Calculated properties

When Ti7C3N4 (space group R3m) (-1.5% biaxial strain in the (11-20) plane) is calculated with PET-MAD-S 1.6 (machine-learned potential), the strain-induced change in total energy is 7.286 meV per atom and the mean biaxial stress (tension positive) is -8.131 GPa. When BaSrCaMgSn2O8 (space group P3m1) is calculated with GGA-PBE, the atomic volume is 16 Å³/atom. When ordered Al0.5In0.5 (space group P-6m2) is calculated with PBE+D3 (remark: doubtful), the ⟨v_F⟩ is 15.46 10⁵ m/s. When Cd4SSe2Te (space group P3m1) (+1% biaxial strain in the (0001) plane) is calculated with r²SCAN, the ε_zz (z normal to the (0001) plane) is -0.889 %.